{"formula": "Fr2RbAsI6", "sg": "Fm-3m, No. 225", "xc": "r2SCAN+rVV10", "atomic volume [A^3/atom]": 48.0}
{"formula": "PrGdV2O8", "sg": "I-4m2", "xc": "r2SCAN meta-GGA", "atomic volume [A^3/atom]": 14.3}